DFT results

Crystal  Case  Theory  Remark  Result
HfAl2O5 (amorphous)  reaction Al-O + H2 → Al-H + H-O of one molecule with one Al-O bond, post-reaction, one 1.79 Å Al–O bond taken as typical, attacked Al bonded to 4 O, leaving O to 2 Al and 2 Hf angled at 107°, 109°, 110° from the bond  r2SCAN+rVV10  a learned potential made the glass; other bonds change too; the attacked bond doesn't fully break  Al···O separation of the attacked centre and the leaving atom 2.06 Å; Al–H distance (attacked atom to the molecule's attacking atom) 1.68 Å; interatomic distance between the reacting molecule's attacking H and the migrating H 2.09 Å; internuclear distance r from the migrating H to the leaving-group O 0.99 Å
Al2SiO5 (amorphous)  reaction Al-O + NH3 → Al-NH2 + H-O of one molecule with one Al-O bond, at one 1.72 Å bond picked for a low transition state and for a low product, with the attacked Al bonded to 4 O, and the leaving O to 2 Al at an angle of 169° to the bond, in the product  r2SCAN+rVV10  a learned potential made the glass; other bonds change too; the attacked bond doesn't fully break  Al···O separation of the attacked centre and the leaving atom 1.86 Å; Al–N distance (attacked atom to the molecule's N) 1.91 Å; distance of the transferred hydrogen atom from the molecule's nitrogen atom 3.86 Å; internuclear distance r from the migrating H to the leaving-group O 0.99 Å